Simulation summary

the gas-phase protolysis GeH3F + HF → GeH2F2 + H2 / PW6B95-D3(BJ)//ωB97X-D3(BJ) / reaction enthalpy ΔHr (298 K) -61.3 kJ mol⁻¹
gas-phase proton-transfer reaction SiH2Cl2 + PH3 → PH2SiH2Cl + HCl / PBE0-D3(BJ)//ωB97X-D3(BJ) / reaction enthalpy ΔHr (298 K) 65.5 kJ mol⁻¹
silyl-transfer reaction SnCl2 + Si2Cl6 → Sn(SiCl3)Cl + SiCl4 in the gas phase / PBE0-D3(BJ)//ωB97X-D3(BJ) (remark: not checked against measurements) / reaction enthalpy ΔHr (298 K) 37.6 kJ mol⁻¹
gas-phase ligand exchange Sc(Me-amd)Cp2 + SiH2Cl2 → ScCp2Cl + SiH2ClN(C(CH3)(NCH3))(CH3), Me-amd: N,N'-dimethylacetamidinate / r2SCAN-D4//ωB97X-D3(BJ) (remark: not checked against measurements) / reaction enthalpy ΔHr (298 K) -1.7 kJ mol⁻¹
the gas-phase abstraction Hf(CH3O)4 + F → Hf(CH3O)3(HCHO) + HF / r2SCAN-D4//ωB97X-D3(BJ) (remark: the same calculation in ωB97M-V missed its lab check on transition metals' reaction enthalpies) / reaction enthalpy ΔHr (298 K) -182.4 kJ mol⁻¹
gas-phase proton-transfer reaction BCl(NH2)2 + NH3 → B(NH2)3 + HCl / ωB97M-V//ωB97X-D3(BJ) / reaction enthalpy ΔHr (298 K) 15.2 kJ mol⁻¹ / reaction free energy ΔG at 100 °C and 1 bar 11.1 kJ mol⁻¹ / reaction free energy ΔG at 200 °C and 1 bar 10.4 kJ mol⁻¹ / reaction free energy ΔG at 300 °C and 1 bar 9.6 kJ mol⁻¹ / reaction free energy ΔG at 400 °C and 1 bar 8.8 kJ mol⁻¹
abstraction GaF3(g) + SiCl3(g) → GaF2(g) + SiCl3F(g) / CCSD(T)//ωB97X-D3(BJ) / reaction enthalpy ΔHr (298 K) -127.1 kJ mol⁻¹
abstraction TiCl4(g) + GeH3(g) → TiCl3(g) + GeH3Cl(g) / PW6B95-D3(BJ)//ωB97X-D3(BJ) (remark: the same calculation in ωB97M-V missed its lab check on transition metals' reaction enthalpies) / reaction enthalpy ΔHr (298 K) -48.0 kJ mol⁻¹
metathesis reaction WBr5 + AlH(CH3)2 → WHBr4 + Al(CH3)2Br in the gas phase / r2SCAN-D4//ωB97X-D3(BJ) (remark: not checked against measurements; strong spin-orbit coupling is left out) / reaction enthalpy ΔHr (298 K) -93.4 kJ mol⁻¹
metathesis reaction IrHF5 + SiH4 → IrH2F4 + SiH3F in the gas phase / PW6B95-D3(BJ)//ωB97X-D3(BJ) (remark: not checked against measurements; a species has a lower, rearranged form; strong spin-orbit coupling is left out) / reaction enthalpy ΔHr (298 K) -260.8 kJ mol⁻¹
the gas-phase ligand exchange Al(CH3)2Cl + SiH2I2 → Al(CH3)2I + SiH2ClI / r2SCAN-D4//ωB97X-D3(BJ) (remark: not checked against measurements) / reaction enthalpy ΔHr (298 K) 0.3 kJ mol⁻¹
the gas-phase oxidative addition Mo(EtCp)2 + Si2H6 → Mo(EtCp)2(SiH3)2 / ωB97M-V//ωB97X-D3(BJ) (remark: this method missed its lab check on transition metals' reaction enthalpies) / reaction enthalpy ΔHr (298 K) -179.9 kJ mol⁻¹ / reaction free energy ΔG at 100 °C and 1 bar -102.0 kJ mol⁻¹ / reaction free energy ΔG at 200 °C and 1 bar -81.3 kJ mol⁻¹ / reaction free energy ΔG at 300 °C and 1 bar -60.7 kJ mol⁻¹ / reaction free energy ΔG at 400 °C and 1 bar -40.2 kJ mol⁻¹
the gas-phase ligand exchange SiH2(CH2CH3)(N(CH3)2) + Zn(C2H5)2 → SiH(CH2CH3)2(N(CH3)2) + ZnH(C2H5) / PW6B95-D3(BJ)//ωB97X-D3(BJ) (remark: not checked against measurements) / reaction enthalpy ΔHr (298 K) -27.6 kJ mol⁻¹
the gas-phase protolysis MoO2F2 + CH3CH(CH3)OH → MoO2(CH3CH(CH3)O)F + HF / ωB97M-V//ωB97X-D3(BJ) (remark: this method missed its lab check on transition metals' reaction enthalpies) / reaction enthalpy ΔHr (298 K) -0.9 kJ mol⁻¹ / reaction free energy ΔG at 100 °C and 1 bar 10.7 kJ mol⁻¹ / reaction free energy ΔG at 200 °C and 1 bar 14.5 kJ mol⁻¹ / reaction free energy ΔG at 300 °C and 1 bar 18.2 kJ mol⁻¹ / reaction free energy ΔG at 400 °C and 1 bar 22.0 kJ mol⁻¹
bimolecular oxidative-addition reaction between RhCl(CO)(g) and PH3(g) producing RhH(PH2)Cl(CO)(g) / r2SCAN-D4//ωB97X-D3(BJ) (remark: the same calculation in ωB97M-V missed its lab check on transition metals' reaction enthalpies) / reaction enthalpy ΔHr (298 K) -180.9 kJ mol⁻¹
gas-phase ligand exchange Pt(CH3)3Cp + AlCl3 → Pt(CH3)2CpCl + Al(CH3)Cl2 / ωB97M-V//ωB97X-D3(BJ) (remark: not checked against measurements) / reaction enthalpy ΔHr (298 K) 66.9 kJ mol⁻¹ / reaction free energy ΔG at 100 °C and 1 bar 64.6 kJ mol⁻¹ / reaction free energy ΔG at 200 °C and 1 bar 64.0 kJ mol⁻¹ / reaction free energy ΔG at 300 °C and 1 bar 63.2 kJ mol⁻¹ / reaction free energy ΔG at 400 °C and 1 bar 62.5 kJ mol⁻¹